formula	space group	case	method	remark	result
TaSb4	C2/c	on the lattice of VSb4	r2SCAN	doubtful: it relaxed to a cell whose proportions differ from the given one's by over 8%	lowest zone-centre optic mode frequency (negative when imaginary) 38.68 1/cm
tetragonal S₂SeTeZn₄	I-42m, No. 121	-	Stillinger-Weber (force field)	without LO-TO splitting	highest phonon wavenumber at q = 0 (without LO–TO splitting) 430 1/cm
cubic AgAlScY	F-43m, No. 216	-	PBEsol	-	DOS near E_F (about ±0.2 eV) 0.881 states/eV per atom; mean carrier speed at the Fermi energy 2.646 10⁵ m/s; isotropic shear modulus μ (Hill approximation) 30.38 GPa; Young's modulus (Voigt–Reuss–Hill average) 80.69 GPa; single-crystal elastic constant C11 99.50 GPa; single-crystal elastic constant C12 67.50 GPa
tetragonal Al₂CoTi	P4/mmm, No. 123	-	EAM (force field)	-	single-crystal elastic constant C44 57.04 GPa; Poisson's ratio (Hill) 0.331; longitudinal sound speed in the polycrystalline material 6.170 km s⁻¹; transverse elastic wave velocity in the polycrystal 3.104 km s⁻¹; Debye temperature derived from elastic moduli 417.1 K